Computed values

When SnCuSc (#186) is calculated with r²SCAN, the crystallographic density Dx is 6.59 g/cm3, the energy above the lowest-energy combination of other phases is 18 meV per atom, the cohesive energy is 4.32 eV atom⁻¹ and the DOS at the Fermi level is 0.15 per eV per atom.

When Ba₂GeN₂ (#135) is calculated with r²SCAN, the crystallographic density Dx is 5.63 g/cm3, the energy above the lowest-energy combination of other phases is 33 meV per atom and the cohesive energy is 4.21 eV atom⁻¹.

We ran r2SCAN+rVV10 on matlockite (PbClF) (P4/nmm) and found that its crystallographic density Dx is 7.24 g/cm3, its energy above the lowest-energy combination of other phases is -47 meV per atom and its cohesive energy is 3.86 eV atom⁻¹. Experiment gives it a density of 7.05 g/cm³ (matlockite).

We ran r²SCAN on Zr₇AuMg₁₆O₃₂ (#2) and found that its crystallographic density Dx is 4.00 g/cm3, its energy above the lowest-energy combination of other phases is 114 meV per atom and its cohesive energy is 5.88 eV atom⁻¹.

When CuNdO₃ (#167) is calculated with r2SCAN+U, the crystallographic density Dx is 7.58 g/cm3 and the energy above the lowest-energy combination of other phases is 38 meV per atom.

When Zn₂P₂S₆ (#12) is calculated with r2SCAN+rVV10, the crystallographic density Dx is 3.23 g/cm3, the energy above the lowest-energy combination of other phases is -3 meV per atom and the cohesive energy is 3.42 eV atom⁻¹. Measurements on it find a density of 3.24 g/cm³ (monoclinic, calculated from X-ray cell).

We ran r²SCAN on SnHfO₄ (#38) and found that its crystallographic density Dx is 8.10 g/cm3 and its cohesive energy is 6.31 eV atom⁻¹.

When Zn₆As₃Br₂Cl (#24) is calculated with r²SCAN, the crystallographic density Dx is 4.61 g/cm3, the energy above the lowest-energy combination of other phases is 23 meV per atom and the cohesive energy is 2.33 eV atom⁻¹.